Q: What does r2SCAN give for PrNiIn in P-62m, hexagonal?
A: The rms displacement along one axis at 0 K (Pr) is 0.038 Å, the rms displacement along one axis at 0 K (Ni) is 0.051 Å and the rms displacement along one axis at 0 K (In) is 0.040 Å.

Task: estimate the r2SCAN+rVV10 result for Ag2ZnSiTe4 in I-42m.
Answer: rms displacement along one axis at 0 K (Ag) 0.053 Å, rms displacement along one axis at 0 K (Zn) 0.053 Å, rms displacement along one axis at 0 K (Si) 0.052 Å and rms displacement along one axis at 0 K (Te) 0.042 Å

Task: estimate the r2SCAN result for scandium orthotantalate in Pnc2, orthorhombic.
Answer: rms displacement along one axis at 0 K (Sc) 0.040 Å, rms displacement along one axis at 0 K (Ta) 0.027 Å and rms displacement along one axis at 0 K (O) 0.053 Å

Task: estimate the r2SCAN+rVV10 result for Y2TeSe2 in Immm.
Answer: rms displacement along one axis at 0 K (Y) 0.041 Å, rms displacement along one axis at 0 K (Te) 0.049 Å and rms displacement along one axis at 0 K (Se) 0.043 Å